Computed values

Calculations on interstitial W in rutile GeO2 (space group P42/mnm) with G₀W₀@r2SCAN + r2SCAN relaxation energies (remark: a lower state may be missing; the guest may have taken a host atom's site; spin-orbit coupling matters here, and is left out; less sure for a partly filled d or f shell; an unsure finite-size correction; the host's gap may be too narrow; not converged with the cell's size; not checked against measurements) yield a (+6/+5) charge transition level above the VBM of 1.45 eV.
Calculations on the addition reaction MoO<sub>2</sub>Cl<sub>2</sub> + HI → MoO(OH)Cl<sub>2</sub>I in the gas phase with CCSD(T)//ωB97X-D3(BJ) (remark: not checked against measurements; its basis overbinds saddles with such heavy atoms, so the barrier is probably too low) yield a ΔH‡(298 K) relative to separated reactants on the singlet surface of 67.4 kJ/mol.
Calculations on gaseous Ti(C4H12AsClN2)(NMe2)Cl3 (C4H12AsClN2 has SMILES CN(C)[As](Cl)N(C)C) (from the crystal with space group P21/c, 4 formula units per primitive cell) with rev-vdW-DF2 yield a total dipole moment μ<sub>tot</sub> of 3.30 D, an average length of the Ti–Cl bonds of 2.315 Å, an average length of the Ti–N bonds of 2.244 Å and an average length of the Ti–As bonds of 3.150 Å.
Calculations on the etch step (*Si)3SiCl + Cl(g) → (*Si)2SiCl2 + *Si• (Cl• breaking the Si-Si back bond) on Si(111) with a full layer of Cl, one on each top Si atom (periodic surface cell, 1.15 nm² in area) with rev-vdW-DF2//r2SCAN+rVV10 (remark: r2SCAN+rVV10 missed its lab check on barriers; its electronic state is in doubt; semilocal DFT tends to lower or remove radicals' barriers; the etchant has already bound at the start; the saddle may be that of another motion; without the halogen atom's spin-orbit coupling) yield a transition-state energy relative to the separated reactants of -0.51 eV.